Calculated properties

Within r²SCAN+rVV10, KNa3Ga4Te8 (001) (space group Cc, #9) (remark: from the mean of two faces 0.4 eV apart) is found to have an electron affinity (semilocal DFT) of 3.81 eV and a depth of the valence band maximum below the vacuum level in semilocal DFT of 5.19 eV.

Within r²SCAN+rVV10, Ba12Ga3AlTe2O24 (001) (space group Pm, #6) is found to have an electron affinity (semilocal DFT) of 0.29 eV and a depth of the valence band maximum below the vacuum level in semilocal DFT of 3.34 eV.

LuHfTaO6 (001) (space group P2_1/c, #14) was studied in DFT-r2SCAN, where its electron affinity (semilocal DFT) equals 2.66 eV and its depth of the valence band maximum below the vacuum level in semilocal DFT equals 7.59 eV.

Within r²SCAN+rVV10, ordered In0.75Al0.25As (110) (space group P-43m, #215) is found to have an electron affinity (semilocal DFT) of 4.34 eV and a depth of the valence band maximum below the vacuum level in semilocal DFT of 5.26 eV.

Within DFT-r2SCAN, the (131) surface of ZnTa2O6 (space group Pbcn) is found to have an electron affinity (semilocal DFT) of 4.13 eV and a depth of the valence band maximum below the vacuum level in semilocal DFT of 7.72 eV.

Within r²SCAN+rVV10, CsSi3BP4 (001) (space group P2_1/m, #11) is found to have an electron affinity (semilocal DFT) of 3.10 eV and a depth of the valence band maximum below the vacuum level in semilocal DFT of 3.26 eV.

InSb3Te6 (20-1) (space group P2_1/m, #11) was studied in r²SCAN+rVV10, where its electron affinity (semilocal DFT) equals 4.65 eV and its depth of the valence band maximum below the vacuum level in semilocal DFT equals 4.78 eV.

Nb3O7F (100) (space group Cmmm, #65) was studied in r²SCAN+rVV10, where its electron affinity (semilocal DFT) equals 5.52 eV and its depth of the valence band maximum below the vacuum level in semilocal DFT equals 7.58 eV.